We ran r²SCAN on trigonal magnesium hafnium tantalum nitride Mg4HfTa7N12 (P-31m, no. 162) and found that its total magnetic moment per atom is 0.0 μ_B/atom. We ran r2SCAN+U on monoclinic Li4Ni2Si3O10 (C2/c, no. 15) and found that its shear modulus is 50 GPa and its Young modulus is 127 GPa. When zinc-blende InSb (F-43m) is calculated with r2SCAN+rVV10, the total magnetic moment per atom is 0.0 μ_B/atom. When tetragonal Fe-Co-Ga compound FeCo5Ga4 (P4/mmm, no. 123) is calculated with r²SCAN, the bulk modulus K is 186 GPa. When the (20-1) face of monoclinic Sc8Sb4Te3 (C2/m, no. 12) is calculated with r²SCAN, the specific surface energy is 0.5 J/m2. When Bi on V's site in Nb9VO25 (I-4) is calculated with r2SCAN, against HSE06's band edges, the position of the defect's donor level below E_CBM is 2.20 eV, the acceptor ionisation energy (E_A − E_V) is 2.27 eV and the deepest defect level measured from the nearest band edge is 1.31 eV. We ran HSE on rhombohedral GaGeSe (R-3m, no. 166) and found that its calculated minimum direct energy gap is 1.02 eV and its calculated band gap in the presence of spin-orbit coupling is 0.98 eV. We ran r²SCAN on the (100) surface of Ag16ScIn7B8S32 (I-4) (remark: perhaps lowered by a distortion) and found that its specific surface energy is 0.7 J/m2. We ran PBE0 on CuZr7O16 (P1) (remark: the magnetic order is undecided) and found that its highest magnetic moment on any atom is 1.09 μB, its magnetisation μ_0M is 0.00 T and its ferromagnetic stabilization energy relative to the lowest competing magnetic order is 0.0 meV per magnetic atom. When the (010) surface of La11Y12SbO24(O2)12 (Cm) is calculated with r²SCAN, the specific surface energy is 1.1 J/m2. We ran r²SCAN on monoclinic barium yttrium oxide Ba2Y2O5 (C2/m, no. 12) and found that its bulk modulus K is 107 GPa. When hexagonal titanium tin antimonide Ti10Sn3Sb3 (P-62m, no. 189) is calculated with r²SCAN, the shear modulus is 43 GPa and the Young modulus is 114 GPa. When V_Se[0] in tetragonal cesium gold selenide CsAuSe2 (P4/mbm, no. 127) is calculated with r²SCAN, the ΔM_tot per vacancy is 0.00 μB. When La24MgTi7O48 (Cm) is calculated with HSE (remark: the magnetic order is undecided), the highest magnetic moment on any atom is 0.76 μB, the magnetisation μ_0M is 0.05 T and the ferromagnetic stabilization energy relative to the lowest competing magnetic order is 0.0 meV per magnetic atom. When the (230) face of monoclinic Zn2InPN4 (Pc, no. 7) is calculated with r²SCAN (remark: may be polar), the specific surface energy is 1.5 J/m2. When K3MnO3 (P21/c) is calculated with r2SCAN+U, the highest magnetic moment on any atom is 3.11 μB, the magnetisation μ_0M is 0.00 T and the ferromagnetic stabilization energy relative to the lowest competing magnetic order is -28 meV per magnetic atom.